First-principles data

At the GGA-PBEsol level, MoCo₂Cu in I4/mmm (remark: without LO-TO splitting) shows a highest zone-center phonon frequency of 249 cm-1. At the GGA-PBEsol level, Ba₂NiO₃F in P4/nmm (remark: without LO-TO splitting) shows a highest zone-center phonon frequency of 511 cm-1. At the MACE-MPA-0 (machine-learned potential) level, Pd₅Al in Pmmn (remark: without LO-TO splitting) shows a highest zone-center phonon frequency of 216 cm-1. According to rev-vdW-DF2, Ge₃N in Cmmm (remark: without LO-TO splitting) has a highest zone-center phonon frequency of 2389 cm-1. According to GGA-PBEsol, TiV₂Cr in Immm (remark: without LO-TO splitting) has a highest zone-center phonon frequency of 278 cm-1. At the MACE-MPA-0 (machine-learned potential) level, NaMg4PAs2 in P4/mmm (remark: without LO-TO splitting) shows a highest zone-center phonon frequency of 291 cm-1. According to EAM (force field), Ni3PtAu2Cu9 in Cm (remark: without LO-TO splitting) has a highest zone-center phonon frequency of 260 cm-1. At the PET-OMat-S (machine-learned potential) level, Mg₂Co₅O₇ in Imm2 (remark: without LO-TO splitting) shows a highest zone-center phonon frequency of 613 cm-1. According to rVV10, C₁₄H₂₂CuN₄ in P1̄ (remark: without LO-TO splitting) has a highest zone-center phonon frequency of 3406 cm-1. At the GGA-PBEsol level, Ti₅Cu₃ in P4/mmm (remark: without LO-TO splitting) shows a highest zone-center phonon frequency of 296 cm-1. According to GGA-PBEsol, Al₂PAs in Pmn2₁ (uniaxially strained by +1.2% along [010]) (remark: without LO-TO splitting) has a highest zone-center phonon frequency of 436 cm-1. According to SevenNet-l3i5 (machine-learned potential), Pt₂AgCu₃Al₂ in R3m (remark: without LO-TO splitting) has a highest zone-center phonon frequency of 325 cm-1. At the HSE level, Nb7Mo in I4/mmm (remark: without LO-TO splitting) shows a highest zone-center phonon frequency of 230 cm-1. At the SevenNet-0 (machine-learned potential) level, Ti₂Pd₂Co₂ZnAl in P4̄m2 (remark: without LO-TO splitting) shows a highest zone-center phonon frequency of 285 cm-1. At the PET-OMAD-S (machine-learned potential) level, CdMg₃S₃Se in Pmm2 (remark: without LO-TO splitting) shows a highest zone-center phonon frequency of 369 cm-1. According to PET-OMAD-S+D3(BJ) (machine-learned potential), TaNb₂VN₄ in Pmm2 (+3% (001) biaxial strain) (remark: without LO-TO splitting) has a highest zone-center phonon frequency of 619 cm-1. At the PET-OMAD-S (machine-learned potential) level, HfTiSb in P6̄2m (remark: without LO-TO splitting) shows a highest zone-center phonon frequency of 289 cm-1. According to GFN1-xTB (tight binding), W₃Se₄ in P6₃/m (remark: doubtful: it relaxed to a cell whose proportions differ from the given one's by over 8%; without LO-TO splitting) has a highest zone-center phonon frequency of 260 cm-1. At the r²SCAN level, half-Heusler VCoGe (remark: without LO-TO splitting) shows a highest zone-center phonon frequency of 302 cm-1. At the PET-OMat-S (machine-learned potential) level, ScGa₂YN₄ in Pmm2 (remark: without LO-TO splitting) shows a highest zone-center phonon frequency of 616 cm-1. At the MACE-MPA-0 (machine-learned potential) level, Ta₈Ru₃In in P4/mmm (remark: without LO-TO splitting) shows a highest zone-center phonon frequency of 180 cm-1. At the MACE-MPA-0 (machine-learned potential) level, Hf2Cr2AlC3 in P63/mmc (remark: without LO-TO splitting) shows a highest zone-center phonon frequency of 581 cm-1. According to rev-vdW-DF2, Ba2SOCl2 in C2 (remark: without LO-TO splitting) has a highest zone-center phonon frequency of 690 cm-1. According to MACE-MPA-0 (machine-learned potential), Nb₃WFe₂ in P4/mmm (remark: without LO-TO splitting) has a highest zone-center phonon frequency of 231 cm-1. At the PET-MAD-S 1.6 (machine-learned potential) level, MgPb₃S₂Se₂ in R3m (remark: without LO-TO splitting) shows a highest zone-center phonon frequency of 282 cm-1. At the GGA-PBEsol level, Lu₄ZrAg₅ in P4/mmm (remark: without LO-TO splitting) shows a highest zone-center phonon frequency of 150 cm-1. According to GGA-PBEsol, CdSc₂CSn in P4/mmm (remark: without LO-TO splitting) has a highest zone-center phonon frequency of 589 cm-1. According to r²SCAN, HgZn₃S₄ in P3m1 (-2% (0001) biaxial strain) (remark: without LO-TO splitting) has a highest zone-center phonon frequency of 349 cm-1. According to rVV10, C8H16N2O8S2 in P-1 (remark: doubtful: the cell isn't fully relaxed; without LO-TO splitting) has a highest zone-center phonon frequency of 3267 cm-1. At the MACE-MPA-0 (machine-learned potential) level, Mg2La3YO8 in Amm2 (remark: without LO-TO splitting) shows a highest zone-center phonon frequency of 699 cm-1. According to GGA-PBEsol, BaPb₃S₄ in Cmmm (remark: without LO-TO splitting) has a highest zone-center phonon frequency of 251 cm-1. At the EAM (force field) level, Ag₅Al₄ in P1̄ (remark: without LO-TO splitting) shows a highest zone-center phonon frequency of 253 cm-1.